Simulation summary

Formula  Space group  Case  Theory  Remark  Result
gaseous SnH2Et  -  name: ethyldihydridotin  binary-encounter-Bethe (BEB) theory on Hartree-Fock orbitals with an ωB97M-V threshold  not checked against measurements  total electron-impact ionization cross section at 50 eV 10.5 Å²; total electron-impact ionization cross section at 70 eV 10.6 Å²; total electron-impact ionization cross section at 100 eV 9.98 Å²; total electron-impact ionization cross section at 200 eV 7.50 Å²; total electron-impact ionization cross section at 500 eV 4.22 Å²; total electron-impact ionization cross section at 1000 eV 2.52 Å²
bare (0001) face of ruthenium  -  inhibitor layer of methanethiol (bound by MeSH → CH3S* + ½ H2), surface cell area 1.57 nm²  optB88-vdW//r2SCAN+rVV10  r2SCAN+rVV10 missed its lab check on layers' densities and losses  reaction energy per added molecule (from 0 to 0.6 per nm²) -2.28 eV; reaction energy per added molecule (from 0.6 to 1.3 per nm²) -2.17 eV; reaction energy per added molecule (from 1.3 to 2.5 per nm²) -2.06 eV; reaction energy per added molecule (from 2.5 to 3.2 per nm²) -1.94 eV; reaction energy per added molecule (from 3.2 to 4.4 per nm²) -1.89 eV; reaction energy per added molecule (from 4.4 to 5.1 per nm²) -1.66 eV
aqueous reaction taking the octahedral singlet complex [AlCl2(OH)(H2O)3] to the trigonal bipyramidal singlet complex [AlCl2(OH)(H2O)2]  -  balanced with H2O(l)  ωB97M-V/SMD//B3LYP-D4 with 12 explicit outer waters and a learned potential's vibrations  not checked against measurements; unsure by about 10 kJ/mol  standard Gibbs energy change at 25 °C 0.0 kJ/mol
initially bare rutile TiO2(110), after adsorbing 7.8 HCl per nm²  -  1.15 nm² cell  r2SCAN+rVV10  a rebuilt layer, which a real surface needn't reach; from a provisional projection; sensitive to the slab's thickness  mean Cl-Ti ICOHP (added Cl bonded to 1 Ti) -4.08 eV; mean Cl-Ti bond order ICOBI (added Cl bonded to 1 Ti) 0.82
4H-SiC  P63mc  interstitial H next to interstitial H, 4H polytype, charge -1, spin 1/2, about C1 symmetry, nucleus: Si with 4 C at 1.89 to 1.90 Å and 1 H at 1.90 Å, 1.9 Å from the atom with the most spin  DD-PBE0 on HSE06 geometries  this charge is never the stable one  net spin on the atom (in its Voronoi cell) 0.018 electrons
amorphous SiBCN with 8 at.% H (Si28B24N54C8H10 model)  -  reaction B-N + H2 → B-H + H-N of one molecule with one B-N bond, for cleavage of an individual 1.55 Å B–N bond chosen for a low-lying transition state, target B bearing 3 N, departing N shared by 2 B and 1 Si at 105° and 118° to that bond  r2SCAN on r2SCAN+rVV10 geometries  barely checked against measurements; the glass is a bond-switching model; this glass's gap and easiest reactions may be those of defects; probably about 0.2 eV too low, to judge by coupled cluster on molecules  transition-state energy (relative to the free gas and the empty glass) 0.75 eV; activation barrier (from the molecule's lowest state beside the bond) 0.81 eV
monoclinic HfO2 of space group P21/c doped with Al (12.5% of cation sites) and Ti (6.25% of cation sites), compensated by vacancies on 3.12% of O sites  -  σ = 0, single SQS configuration, Hf26Al4Ti2O62  r2SCAN+rVV10  not checked against measurements  Hill bulk modulus 208 GPa; Hill shear modulus 94 GPa
graphite(0001)  -  one impact of a neutral 36 eV Ar atom, incident along the normal, aimed at a point 0.1 Å from the highest C atom, on a line that passes 0.10 Å from C at the top and 1.36 Å from C at the top, slab at 0 K  r2SCAN molecular dynamics  not checked against measurements; one trajectory, not a mean  number of the slab's bonds left broken 0.00
Zr2Al2O7 glass  -  reaction Al-O + NH3 → Al-NH2 + H-O of one molecule with one Al-O bond, local environment of one typical 1.78 Å bond: 5 O around the attacked Al, 2 Al and 1 Zr around the leaving O, whose remaining bonds make 95° and 136° with that bond  r2SCAN+rVV10  barely checked against measurements; a learned potential made the glass; other bonds change too; probably about 0.2 eV too low, to judge by coupled cluster on molecules; the search is unsure in glasses with a metal; the attacked bond doesn't fully break  activation barrier (from the molecule's lowest state beside the bond) 1.02 eV
gas-phase dissociation PCl2(SMe) → PCl(SMe) + Cl  -  -  CCSD(T)//ωB97X-D3(BJ)  not checked against measurements  bond dissociation energy at 0 K 3.27 eV
bare WC(0001), ending in W  -  etch step XeF2(g) → F (on 1 W) + XeF (on 3 W) (XeF2 breaking its Xe-F bond), 0.88 nm² cell  r2SCAN+rVV10  not checked against measurements; no saddle was found  activation barrier (from the start of the path) 0.00 eV
the gas-phase dissociative ionization e⁻ + Ge(OH)(OiPr) → Ge(OiPr)⁺ + OH + 2 e⁻  -  -  PBE0-D3(BJ)//ωB97X-D3(BJ)  not checked against measurements  thermochemical threshold energy at 0 K 10.72 eV
amorphous 3:1:1 indium-gallium-zinc oxide  -  In atom (neighbours O at 2.04, 2.07, 2.12 and 2.14 Å; nearest metal In at 3.26 Å; 2.08 Å from the defect) with the most spin in its sphere at an O vacancy (charge +1; the missing O was bonded to 3 In; nearest metals In at 2.1 Å, In at 2.1 Å, In at 2.1 Å, Ga at 3.5 Å and In at 3.8 Å)  HSE06 on r2SCAN geometries  not checked against measurements; a learned potential made the glass; this method's Ga and In couplings were 30 to 70% too small in two measured radicals; the isotropic part lacks core polarization; this form is never the stable one in HSE06  isotropic ¹¹⁵In hyperfine coupling 1261 MHz; principal ¹¹⁵In hyperfine value (smallest in size) 1213 MHz; principal ¹¹⁵In hyperfine value (middle in size) 1219 MHz; principal ¹¹⁵In hyperfine value (largest in size) 1352 MHz
Co at the Σ17 (410)[001] symmetric tilt grain boundary in fcc Cu  -  substituting for Cu 3.2 Å from the boundary plane, one solute atom per 0.79 nm²  r2SCAN meta-GGA  this method missed its lab check  segregation energy from a substitutional site in bulk Cu (negative if bound) 0.00 eV
hydrolytic Si–N scission mediated by aqueous H3PO4 in a Si(NH2)(OH)2-NH2 cluster representing silicon nitride  -  microsolvated by 3 extra waters, 1 mol/L etchant, associative route  ωB97M-V/SMD//B3LYP-D4  this method missed its lab check; ωB97M-V's Si-N barriers are far below those from measured etch rates  Gibbs energy barrier at 25 °C (largest rise from the reactants or any minimum reached first) 30.5 kJ/mol; log10 of the Eyring rate per bond in s⁻¹ (25 °C, 1 mol/L of etchant) 7.5
bare Co(0001)  -  ordered monolayer of the amine C12H27N (R-NH2 → RNH2*, R = dodecyl)  optB88-vdW on rev-vdW-DF2 geometries  not checked against measurements; a small difference, which magnifies errors  reaction energy per added molecule (on going from 3.81 to 4.76 per nm², negative if favourable) -2.0 eV; reaction energy per added molecule (on going from 4.76 to 5.44 per nm², negative if favourable) -1.7 eV